Simulation summary

r2SCAN meta-GGA run on LuHfAu4 (space group P4/mmm), (112)-oriented surface finished: surface energy per unit area = 1.6 J/m^2
r2SCAN meta-GGA run on Ca2Lu3Zn2N5 (space group I4/mmm) finished: formation energy = -1.3 eV per atom